Calculated properties

At the r2SCAN+rVV10 level, the reaction Si-H + HCl → Si-Cl + H2 of one molecule with one Si-H bond in Si-rich a-SiN:H with 13 at.% H (Si$_{52}$N$_{56}$H$_{16}$ model) (at one 1.48 Å bond picked as typical, with the attacked Si bonded to 1 H, 2 N and 1 Si, and the leaving H to 1 Si, at the transition state) (remark: the glass is a bond-switching model; the highest of 2 saddles; a higher saddle may lie on the way) shows a net atomic charge on the attacked Si (Bader) of 1.74 e, a Bader charge on the leaving H atom of -0.06 e, a Bader charge of the chlorine from the molecule of -0.73 e and a Bader charge on the transferred H atom of 0.04 e.
According to r2SCAN with HSE06 band edges + a polaron self-interaction correction, an Ag-for-Ba substitution ($\mathrm{Ag_{Ba}}$) in rhombohedral BaO$_{3}$Ti (remark: a charge may not be stable; such peaks were too low in GaN; this method missed its lab check on levels) has a luminescence peak if a centre of charge 0 captures an electron radiatively of 1.87 eV.
At the HSE06 level, magnesium substituting for indium near the interface of amorphous HfO$_{2}$ on amorphous In$_{3}$GaZn$_{2}$O$_{8}$ (1.1 Å into the amorphous In3GaZn2O8 from interface 2, at a site bonded to 6 O) (remark: one site in one model; a metastable level; the glass itself may hold the carrier; involves a charge at which the stack's own anions bond to each other; not converged with the cell's size; this method missed its lab check; includes rebonding) shows a configuration coordinate displacement ΔQ for the +1/0 transition of 10.4 amu^½ Å.
According to HSE06, the N_O defect near the Al$_{2}$O$_{3}$-on-Al$_{0.25}$Ga$_{0.75}$N(0001) interface (1.7 Å into the amorphous Al2O3 from interface 2, the N face, (000-1), of Al0.25Ga0.75N against Al2O3, at a site bonded to 3 Al) (remark: one site in one model; a metastable level; includes a wider rearrangement of the stack; not converged with the cell's size; this method missed its lab check) has an ε(+2/+1) − E$_{VBM}$, Al$_{0.25}$Ga$_{0.75}$N of 1.15 eV, an E$_{C}$ − E$_{t}$ (+2/+1, Al$_{0.25}$Ga$_{0.75}$N) of 2.57 eV, a (+2/+1) charge transition level above the VBM of amorphous Al$_{2}$O$_{3}$ of 2.04 eV and a thermodynamic transition level (+2/+1), energy below the conduction band minimum of amorphous Al$_{2}$O$_{3}$ of 3.40 eV.
At the r2SCAN level, a C–Ge defect pair ($\mathrm{C_{Si}}$–$\mathrm{Ge_{Si}}$) in β-N$_{4}$Si$_{3}$ (net spin 1 μB at charge -1 and 0 μB at charge -2) (remark: such barriers missed their lab check, and real ones can be far lower) shows an electron capture barrier E$_{b}$ (classical, CCD, initial charge state q = -1) of 0.00 eV, a nonradiative electron capture barrier in the Marcus approximation, charge state -1 before capture of 0.01 eV and a Marcus hole-capture barrier, q = -2 of 0.65 eV.
According to harmonic transition-state theory on RPBE//rev-vdW-DF2, the reaction NiCp(NO)* → Ni(NO)* + (Cp)* on Al-terminated Ni2Al3(10-11) (remark: a ligand is bound by another atom than usual; it probably has a faster way to split; no saddle, and the path may rise further) has a log10 of the reverse rate constant in s⁻¹ at 300 °C, per site at unit coverages of 7.5.
At the level of a mean-field microkinetic model on r2SCAN+rVV10//rev-vdW-DF2 (worse than guessing on published processes), thermal ALD of Cu on Cu(111) from [Cu(Me-amd)]2, then Zn(C2H5)2 (doses: 10 Pa for 2 s then 100 Pa for 10 s, with 5 s purges, Me-amd: N,N'-dimethylacetamidinate) (remark: this model missed its lab check; the precursor already loosens a ligand as it lands; the model has no sink for the precursor's carbon, so any that stays limits growth; the cycles deposit an excess of the co-reactant's metal, off the film's composition, with solid Cu5Zn8 favoured; the co-reactant alone keeps depositing its own metal) shows a net Cu growth per cycle at 100 °C of 7.7 atoms/nm².
According to ωB97X-D3(BJ), the transition state of the gas-phase protolysis MnCp2 + HCOOH → Mn(HCOO)Cp + CpH (sextet path) has a r_H–C (forming bond) of 1.37 Å and a forming-bond H-C Mayer BO of 0.47.
According to rev-vdW-DF2, an ordered monolayer of the thiol C6HF5S (R-SH → RS* + H*, R = pentafluorophenyl, H* on a surface anion) on pristine GaN(10$\bar{1}$0) (3.04 molecules per nm², 1 per cell) (remark: not checked against measurements) has a reaction energy per molecule relative to the uncoated surface and gas-phase molecules (negative = favorable) of -3.08 eV and an area-normalised energy of reaction between the uncoated substrate and the vapour (negative when exothermic) of -9.4 eV/nm².
According to HSE06 on r2SCAN+rVV10 geometries, γ-InSe (R3m) doped with Si on 3.12% of the In sites (5.3×10²⁰ cm⁻³) (bulk layered crystal, periodic array of neutral dopants, site beside 3 Se and 1 In (in its layer's upper half, along z), at the undoped r2SCAN+rVV10 lattice, site symmetry 3m, no spin-orbit coupling) (remark: not checked against measurements; another form is close in energy, and other methods may prefer it) has a Fermi energy measured from the bottom of the conduction band for rigid filling of the undoped host bands with as many electrons of 0.804 eV and a density of states at the Fermi energy for a rigid-band model of the pristine host with equal electron density of 4.6e+21 per eV per cm³.
According to rev-vdW-DF2, CH$_{2}$CHCH$_{2}$* → CH$_{2}$CCH$_{2}$* + H* over Si-terminated NiSi$_{2}$(111) in the presence of 5.2 CH$_{3}$ per nm² (1.15 nm² cell) has a d$_{TS}$(C-H), breaking bond of 1.73 Å, an imaginary frequency of the transition state (magnitude, rigid slab) of 897 cm^-1, a Q$_{ads}$^TS (Bader, net) of -1.68 e and a zero-point vibrational energy correction to the forward reaction barrier of -0.17 eV.
At the LAK ΔSCF on r2SCAN geometries level, an O atom (neighbours Zn at 1.96 Å (which has 4 O), Zn at 1.96 Å (4 O), Zn at 2.01 Å (4 O), Zn at 2.02 Å (4 O)) in amorphous ternary oxide containing gallium and zinc in a mole ratio of 1 to 5 (defect-free, quenched sample 7) (remark: not checked against measurements; a learned potential made the glass) shows an O 1s core-level binding energy shift relative to the O average in the defect-free film of -0.53 eV.
According to RPBE, a lone Nb adatom at a square-microfaceted A step on Pd(111) (remark: the same calculation in r2SCAN+rVV10 missed its lab check on barriers; the adatom is metastable, as it's lower once it enters or rearranges the surface; the program warned about an electronic state; the slab's magnetism may be an artefact) has a terrace hopping barrier, upper terrace of 0.103 eV, a step-edge diffusion barrier (hopping along the step's foot) of 0.762 eV, an Ehrlich–Schwöbel barrier via hopping (saddle-point energy at the step minus that on the terrace) of 1.457 eV, a step-edge exchange barrier for downward transport, referenced to the adatom at the upper edge of 0.281 eV and an ESB for descent by exchange (descent transition state relative to terrace transition state) of 0.178 eV.
According to rev-vdW-DF2, a single Os atom adsorbed on graphene (remark: the same calculation in r2SCAN+rVV10 missed its lab check on metal adatoms) has an adsorption energy referenced to the isolated gas-phase atom (negative if bound) of -1.162 eV.
According to r2SCAN+rVV10//rev-vdW-DF2, the reaction Ru(CH2CHCHCH2)(PhEt)* → Ru(CH2CHCHCH2)* + PhEt* on Ru(10-15) precovered with 5.9 O per nm² (1.69 nm² cell, PhEt: ethylbenzene) (remark: the same calculation in rev-vdW-DF2 missed its lab check on clean surfaces' barriers; the layer rearranges into a higher form than its reference, and a lower one may exist; the search may have missed a lower arrangement of the layer; a lower path, on which other bonds change too, may exist; only an estimate, as no saddle converged) has a reaction barrier measured from the adsorbed reactant of 0.58 eV and an E$_{a}$,app (from the gas-phase reactant) of -2.73 eV.
At the r2SCAN+rVV10//rev-vdW-DF2 level, the BH$_{3}$/Pt(111) adsorption system (remark: the same calculation in rev-vdW-DF2 missed its lab check) shows an adsorption energy, with more negative values meaning stronger binding of -2.82 eV.